Simulation summary

1. Mo4InB4 (Pmmn): DFT (r2SCAN) volume 11.9 Å3/atom
2. NiInHfTe2 (Pmna): DFT (r2SCAN) volume 26.3 Å3/atom
3. Ti6O7 (P43212): DFT (r2SCAN) volume 11.2 Å3/atom
4. AlGe2As (Pmm2): r2SCAN+rVV10 volume 22.8 Å3/atom
5. D022 HfAl3 (I4/mmm): DFT (r2SCAN) volume 17.0 Å3/atom
6. Sn4B2O11 (Pnc2): DFT (r2SCAN) volume 11.5 Å3/atom
7. Sr3AlHO4 (I4/mcm): r2SCAN+rVV10 volume 13.9 Å3/atom
8. Lu2Te3 (R-3m): HSE06+D3 volume 31.0 Å3/atom